Calculated properties

* SnTl2As2Se6 (space group P-3, No. 147): vdW-DF3-opt2 volume per atom 28.5 A^3/atom
* Ag17Pt9Ge (space group R3m, No. 160), (10-14) slab: DFT (r2SCAN) E_surf 1.27 J/m²
* TiGeO4 (space group F-43m): DFT (r2SCAN) bulk modulus B 108 GPa
* ilmenite BiNaO3, against: water: G0W0@r²SCAN computed G0W0 band gap 3.06 eV; vs lab value: band gap 2.53 eV
* CoZr3N (space group Cmcm, No. 63): DFT (r2SCAN) elastic shear modulus 89 GPa, Young's modulus of elasticity 225 GPa
* Zr2Y2N3 (space group R-3m, No. 166): DFT (r2SCAN) maximum local moment m_max 0.09 Bohr magnetons, saturation magnetization 0.00 T, abs(P(EF)) 0.00 %, FM stabilisation energy against the most favourable competing order -11 meV per magnetic atom
* SnGe2As3 (space group C2/m, No. 12): optB86b-vdW formation energy per atom -0.02 eV/atom
* Bi2ZrO5 (space group Pnma), interstitial Al: the study of a defect (r²SCAN, against HSE06's band edges) E_f(defect) at EF = (EV + EC)/2 for the most favorable chemical potentials 1.84 eV, midgap interstitial formation energy E_form relative to the elemental phase -3.33 eV
* shortite Na2Ca2C3O9: r²SCAN+rVV10 formation energy per atom -2.28 eV/atom
* Y3AlO6 (space group Cmc21): hybrid DFT (HSE06) computed electronic band gap 6.08 eV
* cubic Na3SbSe4: hybrid DFT (HSE06) computed smallest direct band-gap energy Eg,dir 1.92 eV, computed fundamental gap including spin–orbit effects 1.87 eV
* InAg6Sb (space group Pmm2, No. 25): DFT (r2SCAN) elastic shear modulus 25 GPa, Young's modulus of elasticity 69 GPa
* TiScCN (space group R3m, No. 160): DFT (r2SCAN) net spin moment 0.00 μB per atom
* Ga2Rh3Sr (space group P6/mmm, No. 191), (11-21) slab: RPA, on RPBE's structures RPA adsorption energy of H -0.67 eV
* AlSb3O6 (space group Cmc21), (110) surface: r²SCAN+rVV10 (remark: the crystal distorts in a learned potential) ionisation potential from a semi-local functional 6.06 eV, electron affinity (semilocal DFT) 2.67 eV
* InPd5Se (space group P4/mmm, No. 123): DFT (r2SCAN) net spin moment 0.00 μB per atom
* Ruddlesden-Popper ZrBa2S4: r²SCAN+rVV10 computed electronic band gap 0.89 eV
* Sb4Se3S3 (space group P21/m), (10-3) surface: r²SCAN+rVV10 E_surf 0.27 J/m²
* SnZn2S4 (space group I-42m, No. 121): r²SCAN+rVV10 hydrogenic donor ionization energy ED 53.6 meV, hydrogenic donor radius 15.5 Å, static dielectric constant for point-charge screening 8.7
* In2CuPSe2 (space group I-4m2, No. 119): DFT (r2SCAN) r2SCAN electronic dielectric constant 11.96
* BeSiP2 (space group I-42d, No. 122): DFT (r2SCAN) formation energy per atom -0.45 eV/atom
* Ir2YP (space group I4_1/amd, No. 141): DFT (r2SCAN) volume per atom 17.2 A^3/atom
* CsZn4As3 (space group P4/mmm), (001) surface: DFT (r2SCAN) (remark: may be polar) E_surf 0.62 J/m²
* V3TiO9 (space group C2/m, No. 12): r²SCAN+U (remark: the magnetic order is undecided) net spin moment 0.08 μB per atom